[DFT-r2SCAN] BaZn2Sn2 (P4/nmm): magnetic moment per atom = 0.00 Bohr magnetons per atom
[r2SCAN+rVV10] Bi5AuNa4 (#123): magnetic moment per atom = 0.00 Bohr magnetons per atom
[r2SCAN+rVV10] ErCCl (#12) (remark: 4f moments left out): magnetic moment per atom = 0.00 Bohr magnetons per atom
[DFT-PBEsol] Al3Sc3Ge2Si (#189): magnetic moment per atom = 0.00 Bohr magnetons per atom
[r2SCAN+rVV10] RhLu2Cl2 (#164): magnetic moment per atom = 0.06 Bohr magnetons per atom
[r2SCAN+D4] GeAsTe4I3 (#156): magnetic moment per atom = 0.00 Bohr magnetons per atom
[DFT-r2SCAN] V2O5 (#43): magnetic moment per atom = 0.00 Bohr magnetons per atom
[DFT-HSE06] CuCaP (#194): magnetic moment per atom = 0.00 Bohr magnetons per atom